r²SCAN+rVV10 run on clean GaAs(110) surface, surface Ga atom (bonded to 3 As, and to Cl of the adsorbate; 0.3 Å below the adsorbate-free surface's top heavy atom) beside the adsorbed product of the step MoO2Cl2 → MoO2Cl* + Cl*, adsorbate coverage of 0.74 per nm² (remark: the product may have lower forms) finished: minimum Ga–As bond length = 2.41 angstrom, largest bond length d(Ga–As) = 2.63 angstrom, Ga–Cl bond length to the adsorbate = 2.18 angstrom